Simulation summary

Crystal & System & Functional & Remark & ¹⁷O quadrupolar coupling constant C_Q [MHz] \\
\hline
a-InGaZnO (In:Ga:Zn = 2:3:1) & O atom (bonded to 3 Ga; 3.59 Å from the defect) at an O vacancy holding two H (charge 0; as two H on metals; the missing O was bonded to 2 In and 2 Ga; nearest metals Ga at 2.2 Å, In at 2.3 Å, In at 2.4 Å, Ga at 2.5 Å and In at 3.4 Å) & HSE06 on r²SCAN geometries & such values missed their lab check; a learned potential made the glass & 4.79 \\
a-InGaO (In:Ga = 1:5) & O atom (bonded to 3 Ga at 1.84 to 1.98 Å), defect-free, melt-quenched sample 7 & HSE06 on r²SCAN geometries & such values missed their lab check; a learned potential made the glass & 5.16 \\
amorphous In-Zn oxide (In:Zn = 1:2) & O atom (bonded to 1 In and 3 Zn; to 4 Zn without the defect; 2.11 Å from the defect) at an O vacancy (charge +2; the missing O was bonded to 1 In and 3 Zn; nearest metals Zn at 1.6 Å, Zn at 2.2 Å, Zn at 2.2 Å, In at 3.2 Å and In at 3.3 Å) & HSE06 on r²SCAN geometries & such values missed their lab check; a learned potential made the glass; includes a lasting rearrangement of the glass & 2.10 \\
a-InZnO (In:Zn = 2:1) & O atom (bonded to 3 In and 1 Zn; 3.33 Å from the defect) at an O vacancy holding one H (charge -1; as H on metal; the missing O was bonded to 4 In; nearest metals In at 2.0 Å, In at 2.2 Å, In at 2.3 Å, In at 2.6 Å and Zn at 3.5 Å) & LAK on r²SCAN geometries & such values missed their lab check; a learned potential made the glass; it may ionize in a larger cell; metals trap two of the electrons, and in HSE06 such forms are almost never as stable as charge +1 & 1.08 \\